Crystal, System, Method, Remark, Result
amorphous ternary oxide containing indium and gallium in a mole ratio of 1 to 5, "O atom (bonded to 4 Ga; 2.54 Å from the defect) at interstitial H (charge +1; as a hydroxyl; nearest metals Ga at 2.4 Å, Ga at 2.5 Å, In at 2.5 Å, Ga at 2.8 Å and Ga at 2.9 Å)", r2SCAN, "not checked against measurements; a learned potential made the glass; without the cell's charged background, about 0.2 eV higher per unit of positive charge; with the core hole its sign may differ", "initial-state contribution to the O 1s binding energy shift from the average over O atoms in the defect-free film 0.34 eV; O 1s binding energy shift in the initial-state approximation, relative to the same atom without the defect 0.23 eV"
"Cu (111), bare", "methoxo(methyl)bis(methylcyclopentadienyl)hafnium adsorbed on a full inhibitor layer of acetylacetone (enol) (bound by Hacac → C5H7O2* + ½ H2; 2.7 per nm²), 1.48 nm² surface unit cell", transition-state theory on optB88-vdW//r²SCAN+rVV10, "not checked against measurements; the inhibitors move aside, over an unknown barrier; with estimated vibrations", log10 of the molecular desorption rate constant in s⁻¹ at 150 °C 10.2; log10 of the molecular desorption rate constant in s⁻¹ at 250 °C 11.9; log10 of the molecular desorption rate constant in s⁻¹ at 350 °C 12.9
oxygen vacancy (V_O) in amorphous indium gallium zinc oxide with In:Ga:Zn = 2:1:2, independent structural model 6 with 161 atoms, HISS + transition-state theory with r²SCAN prefactors, a learned potential made the glass; not checked against measurements; the highest saddle's energy is only estimated; corrected for the glass's own relaxation, "base-10 logarithm of the defect diffusivity in cm²/s at 300 °C, Fermi energy at the conduction band edge, with trapping at charge 0 -16.4; base-10 logarithm of the defect diffusivity in cm²/s at 400 °C, Fermi energy at the conduction band edge, with trapping at charge 0 -14.2"
amorphous InGaZnO4 of low density (4.75 g/cm³), "O atom (bonded to 2 In and 1 Zn at 1.89 to 2.07 Å), defect-free, quenched sample 4", r2SCAN, such values missed their lab check; a learned potential made the glass, NQCC C_Q for ¹⁷O 5.07 MHz; ηQ 0.39